Computed values

- wurtzite-phase Ga0.67Sc0.33N(0001) layer between two silver (111) contacts held at the same potential, N = 8 cation planes, zigzag-chain ordering of the minority cation, face-centred cubic Ag strained to the film, sharp interfaces, monodomain, P-tail interface: r2SCAN+rVV10 (remark: not checked against measurements) 2D density of N(film)···Ag(electrode) close contacts 10.6 per nm², min. contact length (film N to electrode Ag) 2.30 Å, ⟨d⟩ of N(film)–Ag(electrode) contacts 2.32 Å, 2D density of Ga(film)···Ag(electrode) close contacts 10.6 per nm², min. contact length (film Ga to electrode Ag) 2.85 Å, ⟨d⟩ of Ga(film)–Ag(electrode) contacts 2.98 Å